When an O atom (bonded to 3 In and 1 Ga; 3.29 Å from the defect) at an O vacancy (charge 0; the missing O was bonded to 1 In, 1 Ga and 2 Zn; nearest metals Ga at 1.7 Å, Zn at 1.8 Å, Zn at 2.3 Å, In at 2.4 Å and Zn at 3.2 Å) in amorphous InGaZnO4 is calculated with HSE06 on r2SCAN geometries (remark: such values missed their lab check; a learned potential made the glass; the sign means little, as η is near 1), the nuclear quadrupole coupling constant C_Q of ¹⁷O is -2.61 MHz.

We ran r2SCAN on an O atom (bonded to 2 In and 1 Ga; to 1 In, 1 Ga and 1 Zn without the defect; 3.98 Å from the defect) at an O vacancy holding one H (charge -1; as H on metal; the missing O was bonded to 1 In, 1 Ga and 2 Zn; nearest metals Zn at 1.9 Å, Ga at 1.9 Å, Zn at 2.4 Å, In at 3.2 Å and Ga at 3.4 Å) in a-InGaZnO (In:Ga:Zn = 3:1:2) (remark: such values missed their lab check; a learned potential made the glass; it may ionize in a larger cell; metals trap two of the electrons, and in HSE06 such forms are almost never as stable as charge +1) and found that its nuclear quadrupole coupling constant C_Q of ¹⁷O is 4.93 MHz and its asymmetry parameter η of the electric field gradient tensor is 0.10.

When an O atom (bonded to 3 Ga; 3.96 Å from the defect) at interstitial H (charge +1; as a hydroxyl; nearest metals Ga at 2.5 Å, Ga at 2.7 Å, Ga at 2.8 Å, Ga at 2.8 Å and Ga at 2.8 Å) in amorphous Ga2O3 is calculated with r2SCAN (remark: such values missed their lab check; a learned potential made the glass), the nuclear quadrupole coupling constant C_Q of ¹⁷O is 5.19 MHz and the asymmetry parameter η of the electric field gradient tensor is 0.08.

When an O atom (bonded to 4 In at 2.07 to 2.33 Å) in a-InGaZnO (In:Ga:Zn = 3:1:1) (defect-free, quenched sample 1) is calculated with r2SCAN (remark: such values missed their lab check; a learned potential made the glass), the nuclear quadrupole coupling constant C_Q of ¹⁷O is -1.79 MHz and the asymmetry parameter η of the electric field gradient tensor is 0.87.

We ran r2SCAN on an O atom (bonded to 1 In and 2 Zn; 2.91 Å from the defect) at interstitial H (charge -1; as H on metal; nearest metals Zn at 1.7 Å, Zn at 2.1 Å, Ga at 2.5 Å, In at 3.2 Å and Zn at 3.4 Å) in a-InGaZnO (In:Ga:Zn = 1:3:2) (remark: such values missed their lab check; a learned potential made the glass; usually not the lowest form at this charge) and found that its nuclear quadrupole coupling constant C_Q of ¹⁷O is 5.47 MHz and its asymmetry parameter η of the electric field gradient tensor is 0.49.

We ran HSE06 on r2SCAN geometries on an O atom (bonded to 2 In, 1 Ga and 1 Zn; 3.74 Å from the defect) at interstitial H (charge +1; as a hydroxyl; nearest metals In at 2.6 Å, Zn at 2.6 Å, In at 2.7 Å, In at 2.8 Å and Ga at 3.2 Å) in a-InGaZnO (In:Ga:Zn = 4:1:1) (remark: such values missed their lab check; a learned potential made the glass) and found that its nuclear quadrupole coupling constant C_Q of ¹⁷O is 2.02 MHz.

When an O atom (bonded to 4 In at 2.07 to 2.36 Å) in amorphous In-Zn-O with In:Zn = 1:1 (defect-free, quenched sample 4) is calculated with HSE06 on r2SCAN geometries (remark: such values missed their lab check; a learned potential made the glass), the nuclear quadrupole coupling constant C_Q of ¹⁷O is 3.17 MHz.

When an O atom (bonded to 2 In and 1 Ga; 2.94 Å from the defect) at interstitial H (charge -1; as H on metal; nearest metals In at 1.9 Å, In at 2.0 Å, Zn at 2.8 Å, In at 2.9 Å and Ga at 3.2 Å) in a-InGaZnO (In:Ga:Zn = 1:4:1) is calculated with LAK on r2SCAN geometries (remark: such values missed their lab check; a learned potential made the glass; usually not the lowest form at this charge), the nuclear quadrupole coupling constant C_Q of ¹⁷O is 4.51 MHz.